Calculated properties

- B2Ca3PdPt6 in No. 12, neutral vacant Pt site (12-fold site), 36 atoms/cell: r2SCAN-L density of states within about 0.4 eV of the Fermi level 0.276 states/eV per atom
- Al3GaSb4 in No. 121, neutral vacant Sb site, 32 atoms/cell: HSE calculated widest gap near the Fermi level 0.273 eV, calculated gap between filled and empty levels 0.000 eV
- Zr3ScCo8Al4 in Pm-3m: GGA-PBEsol elastic constant C44 81.31 GPa, highest zone-centre vibration of the computed cell 340.8 cm⁻¹, largest spin moment on one atom 0.474 μB, energy of mixing from ZrCo2Al and ScCo2Al in the Pm-3m structure -18.64 meV/atom, Poisson's ratio (Hill average) 0.319, longitudinal speed of sound in a polycrystal 5.982 km/s
- Fe7Ir in No. 139, (100) slab, 6.0 Å slab: PBEsol+DMFT largest lasting moment of a d shell in the paramagnet 2.597 μB, largest instantaneous moment of a d shell 2.803 μB
- Lu3Ru2Ge3 in Cmcm: r2SCAN+SOC (remark: doubtful: it includes the strain energy of another functional's geometry) formation energy -0.83 eV/atom
- CdO3Sn in No. 161: MACE-MPA-0 (machine-learned potential) (remark: without LO-TO splitting) highest zone-center phonon frequency 665 cm-1
- As2C3Hf8N3 in No. 164, O replacing N (site 1 of 2), 16.7% O substitution: rSCAN density of states within about 0.4 eV of the Fermi level 0.222 states/eV per atom
- AuCo2Zr2 in No. 127: SevenNet-l3i5 (machine-learned potential) lowest optical phonon at the zone centre (negative if imaginary) 53.51 cm⁻¹